First-principles data

| Compound | System | Method | Remark | Result |
|---|---|---|---|---|
| Mo in place of one Si atom 0.6 Å below the Ni-terminated δ-Ni2Si(100) surface | axes b < a < c | r2SCAN+rVV10 on rescaled rev-vdW-DF2 geometries | the same calculation in rev-vdW-DF2 missed its lab check on pure metals; the clean slab may be magnetic | substitution energy (Mo taken from solid Mo, Si returned to solid Si) 2.77 eV |
| Si-terminated tetragonal WSi2(112) surface with one Si atom at 0.5 Å depth replaced by Ti | Ti does not stay on-site when relaxed | rev-vdW-DF2 | this method missed its lab check on pure metals | substitution energy (Ti taken from solid Ti, Si returned to solid Si) 0.06 eV; segregation energy (from the like site 4.4 Å deep, negative if this site is favored) -0.49 eV |
| single F_Al defect in the first atomic layer of RuAl(110) (Al/Ru termination) | F does not stay on-site when relaxed | RPBE on rescaled rev-vdW-DF2 geometries | the same calculation in rev-vdW-DF2 missed its lab check on pure metals | substitution energy (F taken from gaseous HF minus ½ H2, Al returned to solid Al) 2.22 eV; segregation energy (from the like site 4.2 Å deep, negative if this site is favored) -3.79 eV |
| Sb_Ta in Al3Ta(110) (Al-terminated, site depth 1.3 Å) | Sb does not stay on-site when relaxed | RPBE on rescaled rev-vdW-DF2 geometries | the same calculation in rev-vdW-DF2 missed its lab check on pure metals | substitution energy (Sb taken from gaseous SbH3 minus 3/2 H2, Ta returned to solid Ta) 0.73 eV; segregation energy (from the like site 4.0 Å deep, negative if this site is favored) -1.19 eV |
| single Sb_Si defect 2.7 Å beneath the Si-terminated IrSi(011) surface | c > a > b cell setting | r2SCAN+rVV10 on rescaled rev-vdW-DF2 geometries | the same calculation in rev-vdW-DF2 missed its lab check on pure metals | substitution energy (Sb taken from gaseous SbH3 minus 3/2 H2, Si returned to solid Si) 0.18 eV |
| one Ta atom filling a monovacancy 3.9 Å beneath the Pd(100) surface | - | rev-vdW-DF2 | this method missed its lab check on pure metals | substitution energy (Ta taken from solid Ta, Pd returned to solid Pd) -3.15 eV |
| Ga in place of one Al atom 5.4 Å below the Al-terminated Al3Ti(110) surface | - | rev-vdW-DF2 | this method missed its lab check on pure metals | substitution energy (Ga taken from gaseous GaH3 minus 3/2 H2, Al returned to solid Al) -1.48 eV |
| one Cl atom filling a monovacancy 2.5 Å beneath the Cu(110) surface | - | BEEF-vdW on rescaled rev-vdW-DF2 geometries | the same calculation in rev-vdW-DF2 missed its lab check on pure metals | substitution energy (Cl taken from gaseous HCl minus ½ H2, Cu returned to solid Cu) 2.12 eV; segregation energy (from the like site 3.7 Å deep, negative if this site is favored) -0.09 eV |
| one C atom filling a monovacancy 2.3 Å beneath the Ru(10-11) surface | C does not stay on-site when relaxed | r2SCAN+rVV10 on rescaled rev-vdW-DF2 geometries | the same calculation in rev-vdW-DF2 missed its lab check on pure metals; metastable, as a structure with a displaced host atom lies lower | substitution energy (C taken from gaseous CH4 minus 2 H2, Ru returned to solid Ru) 4.49 eV; segregation energy (from the like site 4.4 Å deep, negative if this site is favored) -0.30 eV |
| Si-terminated tetragonal MoSi2(112) surface with one Si atom at 4.4 Å depth replaced by Ni | - | rev-vdW-DF2 | this method missed its lab check on pure metals | substitution energy (Ni taken from ferromagnetic solid Ni, Si returned to solid Si) 1.71 eV |
| B in place of one Si atom 5.1 Å below the Si-terminated PtSi(011) surface | axes b < a < c | BEEF-vdW on rescaled rev-vdW-DF2 geometries | the same calculation in rev-vdW-DF2 missed its lab check on pure metals | substitution energy (B taken from gaseous BH3 minus 3/2 H2, Si returned to solid Si) 0.49 eV |
| substitutional Mn atom in the top layer of Mo(110) | - | BEEF-vdW on rescaled rev-vdW-DF2 geometries | the same calculation in rev-vdW-DF2 missed its lab check on pure metals | substitution energy (Mn taken from a free Mn atom, Mo returned to solid Mo) -3.41 eV; segregation energy (from the like site 4.4 Å deep, negative if this site is favored) -0.53 eV |
| one Sn atom filling a single Ni vacancy 0.1 Å beneath the Ni/Si-terminated (010) facet of NiSi | Sn relaxes to an off-site position, axes chosen so that b < a < c | r2SCAN+rVV10 on rescaled rev-vdW-DF2 geometries | the same calculation in rev-vdW-DF2 missed its lab check on pure metals; metastable, as a structure with a displaced host atom lies lower | substitution energy (Sn taken from solid α-Sn, Ni returned to ferromagnetic solid Ni) 0.28 eV; segregation energy (from the like site 5.0 Å deep, negative if this site is favored) -3.92 eV |
| one W atom filling a single Ti vacancy 1.8 Å beneath the Si-terminated (111) facet of TiSi2 (C54) | indices refer to a cell with a < b < c | RPBE on rescaled rev-vdW-DF2 geometries | the same calculation in rev-vdW-DF2 missed its lab check on pure metals; the clean surface is partly reconstructed | substitution energy (W taken from solid W, Ti returned to solid Ti) 1.16 eV; segregation energy (from the like site 4.7 Å deep, negative if this site is favored) 0.43 eV |
| one C atom filling a monovacancy 5.2 Å beneath the Rh(110) surface | C does not stay on-site when relaxed | r2SCAN+rVV10 on rescaled rev-vdW-DF2 geometries | the same calculation in rev-vdW-DF2 missed its lab check on pure metals | substitution energy (C taken from gaseous CH4 minus 2 H2, Rh returned to solid Rh) 3.52 eV |
| ferromagnetic Ni(111) slab with one C-for-Ni substitution 2.0 Å below the surface | C does not stay on-site when relaxed | rev-vdW-DF2 | this method missed its lab check on pure metals | substitution energy (C taken from gaseous CH4 minus 2 H2, Ni returned to ferromagnetic solid Ni) 2.75 eV; segregation energy (from the like site 4.0 Å deep, negative if this site is favored) -0.38 eV |
| Co/Si-terminated CoSi(100) with one Si atom 4.4 Å below the surface replaced by Mo | - | RPBE on rescaled rev-vdW-DF2 geometries | the same calculation in rev-vdW-DF2 missed its lab check on pure metals; the clean slab may be magnetic | substitution energy (Mo taken from solid Mo, Si returned to solid Si) 2.00 eV |
| tungsten in place of an tantalum atom in amorphous Ta50C25N25 | unweighted average over sites | PBEsol on r2SCAN geometries | not checked against measurements; a learned potential made the glass | substitution energy (against bulk W and bulk Ta) 1.13 eV |
| one Mo atom filling a monovacancy 4.6 Å beneath the Ta(110) surface | - | rev-vdW-DF2 | this method missed its lab check on pure metals | substitution energy (Mo taken from solid Mo, Ta returned to solid Ta) -0.39 eV |
| Al/Ir-terminated IrAl(110) with one Ir atom 4.4 Å below the surface replaced by I | - | BEEF-vdW on rescaled rev-vdW-DF2 geometries | the same calculation in rev-vdW-DF2 missed its lab check on pure metals | substitution energy (I taken from gaseous HI minus ½ H2, Ir returned to solid Ir) 7.08 eV |
| Al/Ni-terminated NiAl(110) with one Ni atom 0.2 Å below the surface replaced by O | O does not stay on-site when relaxed | rev-vdW-DF2 | this method missed its lab check on pure metals; metastable, as the impurity lies lower away from the site | substitution energy (O taken from gaseous H2O minus H2, Ni returned to ferromagnetic solid Ni) 0.19 eV; segregation energy (from the like site 4.2 Å deep, negative if this site is favored) -0.90 eV |
| N_Zr in ZrSi2(021) (Si-terminated, site depth 4.6 Å) | axes c < a < b, N relaxes off the site | r2SCAN+rVV10 on rescaled rev-vdW-DF2 geometries | the same calculation in rev-vdW-DF2 missed its lab check on pure metals | substitution energy (N taken from gaseous NH3 minus 3/2 H2, Zr returned to solid Zr) 4.75 eV |
| Zn in place of one Si atom in the top plane of the Ru/Si-terminated CsCl-type RuSi(110) surface | - | r2SCAN+rVV10 on rescaled rev-vdW-DF2 geometries | the same calculation in rev-vdW-DF2 missed its lab check on pure metals | substitution energy (Zn taken from solid Zn, Si returned to solid Si) 0.57 eV; segregation energy (from the like site 4.2 Å deep, negative if this site is favored) -0.11 eV |
| B in place of one Ti atom 2.2 Å below the TiN(100) surface | B does not stay on-site when relaxed | rev-vdW-DF2 | this method missed its lab check on pure metals; run without spin, though it may be magnetic | substitution energy (B taken from gaseous BH3 minus 3/2 H2, Ti returned to solid Ti) 3.23 eV |
| ferromagnetic Co(0001) slab with one Ag-for-Co substitution 4.0 Å below the surface | - | RPBE on rescaled rev-vdW-DF2 geometries | the same calculation in rev-vdW-DF2 missed its lab check on pure metals | substitution energy (Ag taken from solid Ag, Co returned to ferromagnetic solid Co) 1.59 eV |
| Al on Ta's site in amorphous Ta50N32O18 | mean over sites | PBEsol on r2SCAN geometries | not checked against measurements; a learned potential made the glass | substitution energy (against bulk Al and bulk Ta) 0.32 eV |
| one Ru atom filling a monovacancy 2.2 Å beneath the Ti(0001) surface | - | BEEF-vdW on rescaled rev-vdW-DF2 geometries | the same calculation in rev-vdW-DF2 missed its lab check on pure metals; magnetic, but relaxed without spin; run without spin, though it may be magnetic; a whole plane shifted sideways, so it may depend on the slab's size | substitution energy (Ru taken from solid Ru, Ti returned to solid Ti) -0.52 eV; segregation energy (from the like site 4.5 Å deep, negative if this site is favored) -0.02 eV |
| Si in place of one Ta atom 3.3 Å below the N-terminated ε-TaN(10-11) surface | - | r2SCAN+rVV10 on rescaled rev-vdW-DF2 geometries | the same calculation in rev-vdW-DF2 missed its lab check on pure metals | substitution energy (Si taken from solid Si, Ta returned to solid Ta) 2.83 eV |
| W placed in a single Ti vacancy 4.2 Å below the γ-TiAl(110) surface with Al termination | indexed on the four-atom unit cell | r2SCAN+rVV10 on rescaled rev-vdW-DF2 geometries | the same calculation in rev-vdW-DF2 missed its lab check on pure metals; the slab may have a lower magnetic state | substitution energy (W taken from solid W, Ti returned to solid Ti) 0.69 eV |
| one Ru atom filling a single Co vacancy 1.9 Å beneath the Co/Si-terminated (110) facet of CoSi2 | - | BEEF-vdW on rescaled rev-vdW-DF2 geometries | the same calculation in rev-vdW-DF2 missed its lab check on pure metals; metastable, as the impurity lies lower away from the site | substitution energy (Ru taken from solid Ru, Co returned to ferromagnetic solid Co) 0.72 eV; segregation energy (from the like site 3.8 Å deep, negative if this site is favored) -0.05 eV |
| Si on W's site in amorphous W2N | mean over sites | RPBE on r2SCAN geometries | not checked against measurements; a learned potential made the glass | substitution energy (against bulk Si and bulk W) -0.67 eV |
| substitutional Zn atom in the top layer of Ir(111) | - | rev-vdW-DF2 | this method missed its lab check on pure metals | substitution energy (Zn taken from solid Zn, Ir returned to solid Ir) -0.77 eV; segregation energy (from the like site 4.4 Å deep, negative if this site is favored) -0.96 eV |